{"compound": "Co2PtTe6 (11-20)", "space_group": "No. 162", "system": "6.7 Å thick layer", "method": "HSE03", "calculated band gap [eV]": 0.00}
{"compound": "As2Au2BaCa (11-20)", "space_group": "No. 164", "system": "8.9 Å thick layer", "method": "HSEsol+SOC", "calculated band gap [eV]": 0.25}
{"compound": "PbSr3Te4 (110)", "space_group": "No. 123", "system": "13.1 Å thick layer", "method": "DFT-HSE06", "calculated band gap [eV]": 2.25}
{"compound": "MgSb2Sn2 (110)", "space_group": "No. 36", "system": "9.1 Å thick layer", "method": "HSE03", "calculated band gap [eV]": 0.20}
{"compound": "Nb6MoRu", "space_group": "I4/mmm", "system": "(100) surface, 6.8 Å film", "method": "DFT-HSE06", "calculated band gap [eV]": 0.00}
{"compound": "GaIn5S3Se3", "space_group": "No. 8", "system": "2D slab, N = 2 layers", "method": "r2SCAN+D3(BJ)", "calculated band gap [eV]": 1.62}
{"compound": "Hf3RhCo2", "space_group": "Cmmm", "system": "(010) surface, 13.4 Å film", "method": "PBEsol+DMFT", "calculated band gap [eV]": 0.00}
{"compound": "Ag2BiIn5Ni2 (11-20)", "space_group": "No. 156", "system": "4.5 Å thick layer", "method": "DFT-HSE06", "calculated band gap [eV]": 0.00}
{"compound": "O5PbTi2 (100)", "space_group": "No. 59", "system": "7.4 Å thick layer", "method": "DFT-PBEsol", "calculated band gap [eV]": 2.75}
{"compound": "C2Ti2V (001)", "space_group": "No. 12", "system": "16.6 Å thick layer", "method": "DFT-HSE06", "calculated band gap [eV]": 0.00}
{"compound": "AlInSc (11-20)", "space_group": "No. 187", "system": "9.3 Å thick layer", "method": "WC", "calculated band gap [eV]": 0.00}
{"compound": "sodium hydrosulfide", "space_group": "No. 26", "method": "DD-r2SCANH", "calculated band gap [eV]": 6.05}